Calculated properties

## FeCoPd2 (Pmmm)
EAM (force field) results
bulk modulus K: 186 GPa

## O₆ScSr₂V (P4/mmm, no. 123)
PET-OMAD-S (machine-learned potential) results
bulk modulus K: 156 GPa